[r²SCAN ΔSCF on r²SCAN+rVV10 geometries] clean (-111)-oriented monoclinic HfO2 surface, surface O atom (bonded to 2 Hf, and to Mo of the adsorbate; 0.2 Å above the adsorbate-free surface's top heavy atom) beside intact adsorbed MoO2Cl2, surface coverage 0.76 nm⁻² (remark: its lab check passed, but had no case like this): O 1s BE (vs. E_vac of the adsorbate-free surface, one-point calibration to experiment) = 535.82 eV, O 1s binding energy shift relative to the substrate peak = 0.33 eV, O 1s initial-state shift vs. the substrate line = 0.51 eV, O 1s final-state shift vs. the substrate line = -0.18 eV
[r²SCAN ΔSCF on r²SCAN+rVV10 geometries] dried amorphous SiO2 surface with strained, exposed Si and a free OH density of 1.4 nm⁻², O atom (in C7H5CoO2; bonded to C) of reacted CoCp(CO)2 (inserted into a surface Si-O bond), surface coverage 0.69 nm⁻² (remark: its lab check passed, but had no case like this; one small patch, and a learned potential made the glass; the surface is metastable, as it has a lower form; other products may be lower): O 1s BE (vs. E_vac of the adsorbate-free surface, one-point calibration to experiment) = 537.23 eV, O 1s binding energy shift relative to the substrate peak = -0.93 eV, O 1s initial-state shift vs. the substrate line = -0.23 eV, O 1s final-state shift vs. the substrate line = -0.70 eV